Computed values

compound; case; theory; remark; energy relative to the bulk α (corundum, R-3c) phase and free H2O at 0 K [meV per cation]
a free-standing (01-12) film of 8 cation layers cut from α (corundum, R-3c) Al2O3; indexed on a 4.8 × 4.8 × 13.0 Å cell, with 2 H2O taken up on each face per 24 Å² cell; one-shot HSE06 on r2SCAN+rVV10 orbitals and geometries; not checked against measurements; -32.4